Computed values

Q: What does r²SCAN give for Pd5Cu2In (I4/mmm)?
A: The permittivity at 633 nm (ε1) is -9.5 and the permittivity at 633 nm (ε2) is 18.

Task: estimate the r²SCAN result for Sc2Ti2N3 (C2/m).
Answer: colour CIELAB (L*) 74, colour CIELAB (a*) -5, colour CIELAB (b*) 5 and colour CIELAB (C*) 7

Q: What does r2SCAN+U+rVV10 give for NaScVBr6 (P-31c)?
A: The hole mass (in the ab plane) is 11 m_e and the hole mass (along c) is 6.4 m_e.

Q: What does r²SCAN give for trigonal EuBe$_{2}$P$_{2}$ (P$\bar{3}$m1)?
A: The plasma frequency is 1.61 eV, the rms Fermi velocity is 2.85 ×10⁵ m/s, the resistivity times mean free path is 63.6 ×10⁻¹⁶ Ω m², the lowest plasma frequency is 0.86 eV, the highest plasma frequency is 1.87 eV and the resistivity times mean free path along best axis is 49.6 ×10⁻¹⁶ Ω m².

Task: estimate the r2SCAN+rVV10 result for orthorhombic SrThS$_{3}$ (Pnma).
Answer: mean Bader basin volume (Sr) 18.4 Å³, mean Bader basin volume (Th) 20.5 Å³ and mean Bader basin volume (S) 29.1 Å³

Task: estimate the r²SCAN result for rhombohedral SrMg$_{2}$Cu$_{2}$Sn$_{2}$ (R$\bar{3}$m).
Answer: resistivity times mean free path along worst axis 37.5 ×10⁻¹⁶ Ω m²

Q: What does r²SCAN give for tetragonal MnCuAu$_{4}$ (P4/mmm)?
A: The nearest neighbours (Cu–Au) is 2.71 Å and the nearest neighbours (Mn–Au) is 2.75 Å.

Task: estimate the r²SCAN result for tetragonal Ca$_{2}$PtAu$_{3}$Ge$_{4}$ (P$\bar{4}$m2).
Answer: nearest neighbours (Au–Ge) 2.49 Å, nearest neighbours (Pt–Ge) 2.56 Å and nearest neighbours (Ca–Ge) 3.33 Å

Q: What does HSE06 give for orthorhombic Au$_{6}$ZnSn$_{2}$ (Cmmm)?
A: The calculated band gap is 0.00 eV.

Q: What does r²SCAN give for tetragonal Ba$_{4}$Zn$_{4}$N (I4/mmm)?
A: The bulk modulus is 26 GPa.

Q: What does r2SCAN+rVV10 give for rhombohedral AuSbS$_{2}$ (R$\bar{3}$m)?
A: The electron density of states mass is 0.39 m_e, the effective density of conduction states at 300 K is 6.1e+18 per cm³, the distance to the next conduction band is 1.12 eV, the hole mass is 0.62 m_e, the hole density of states mass is 3.9 m_e and the effective density of valence states at 300 K is 1.9e+20 per cm³.

Task: estimate the r2SCAN+rVV10 result for triclinic TaH$_{6}$C$_{2}$O$_{2}$Br$_{3}$ (P$\bar{1}$).
Answer: distance to the next valence band 0.00 eV

Q: What does r2SCAN+rVV10 give for C11H15Cl2NO6 (P-1)?
A: The formation energy is -0.42 eV per atom.

Q: What does r²SCAN give for tetragonal Y$_{2}$RuIr$_{3}$Si$_{4}$ (P$\bar{4}$m2)?
A: The states at the Fermi level per eV per atom of its element (Y 4d) is 0.63, the states at the Fermi level per eV per atom of its element (Ru 4d) is 0.40, the states at the Fermi level per eV per atom of its element (Ir 5d) is 0.32 and the states at the Fermi level per eV per atom of its element (Si 3p) is 0.28.

Task: estimate the r2SCAN+rVV10 result for monoclinic Ba$_{2}$CaIn$_{2}$P$_{4}$ (C2/m).
Answer: distance to the next valence band 0.20 eV

Task: estimate the r²SCAN result for triclinic Pd$_{12}$Te (P$\bar{1}$).
Answer: nearest neighbours (Pd–Te) 2.62 Å and nearest neighbours (Pd–Pd) 2.74 Å